Calculated properties

formula, space group, system, method, remark, result
monoclinic HfO2, P21/c, interstitial Ru, HSE06, a lower state may be missing; less sure for a partly filled d or f shell; the host's gap may be too narrow; this method missed its lab check, (4+/3+) thermodynamic transition level above the valence band edge 0.97 eV; (4+/3+) thermodynamic transition level below the conduction band edge 4.71 eV; (3+/2+) thermodynamic transition level above the valence band edge 1.82 eV; (3+/2+) thermodynamic transition level below the conduction band edge 3.86 eV; (2+/+) thermodynamic transition level above the valence band edge 2.67 eV; (2+/+) thermodynamic transition level below the conduction band edge 3.01 eV
the reaction RuCp2* → Ru(cyclo[CCHCHCHCH])(Cp)* + H* on Ru(0001) precovered with 3.8 NH per nm², -, 1.59 nm² cell, optB88-vdW//rev-vdW-DF2, the same calculation in rev-vdW-DF2 missed its lab check on clean surfaces' barriers; it binds differently on the clean surface, ΔETS relative to the clean surface (gas-phase reference for both) 0.41 eV